* Os3P2SiZr3 (P-62m, No. 189), (21-31) slab: r²SCAN surface energy per unit area 2.25 J m⁻²
* monoclinic GaTe (C2/m), (20-1) surface: r2SCAN+rVV10 surface energy per unit area 0.13 J m⁻²
* B2C6Ta7 (Immm, No. 71), (010) slab: r²SCAN surface energy per unit area 0.98 J m⁻²
* Al2C3N6 (R-3c, No. 167), (01-12) slab: r²SCAN surface energy per unit area 0.54 J m⁻²
* HoLi2Te4Y (P3m1, No. 156), (0001) slab: r2SCAN+rVV10 (remark: may be polar) surface energy per unit area 0.44 J m⁻²
* Sb2Se2Te (P2_1/c, No. 14), (010) slab: r2SCAN+rVV10 surface energy per unit area 0.20 J m⁻²
* Co9NdSi4 (I4/mcm, No. 140), (100) slab: r²SCAN surface energy per unit area 2.30 J m⁻²
* ramsdellite-type titanium dioxide, (110) slab: r²SCAN surface energy per unit area 0.66 J m⁻² [expt.: TiO2 (rutile, P42/mnm): mean surface energy = 2.2 J/m² (calorimetry)]
* lithium orthovanadate (I-42m, No. 121), (101) slab: r2SCAN+rVV10 surface energy per unit area 0.94 J m⁻²
* tin diselenide (C2/m, No. 12), (20-1) slab: r2SCAN+rVV10 surface energy per unit area 0.18 J m⁻²
* CrB-type CoY, (010) slab: r2SCAN+rVV10 surface energy per unit area 0.95 J m⁻²
* Ir2Si (Fm-3m, No. 225), (210) slab: r²SCAN surface energy per unit area 2.31 J m⁻²
* Zr3Ni2Si3 (Cmcm), (001) surface, no spin: r²SCAN surface energy per unit area 2.08 J m⁻²
* CuLaSb2 (P4/nmm, No. 129), (111) slab: r²SCAN surface energy per unit area 0.80 J m⁻²
* Br16H2Mg9O2S24W12 (C2, No. 5), (112) slab: r²SCAN surface energy per unit area 0.48 J m⁻²
* Br18Cs6InPb5 (P1, No. 1), (110) slab: r2SCAN+rVV10 (remark: perhaps lowered by a distortion) surface energy per unit area 0.25 J m⁻²